Crystal  Symmetry  Case  Theory  Si vacancy migration barrier along the lowest-energy path [eV]
Hf3ZrSi2  Fmm2  ion: Si, by: vacancy, directions: 1  r2SCAN (on a learned potential's structures, which DFT didn't relax again where its forces were small, with any size correction from that potential's own relaxations)  1.68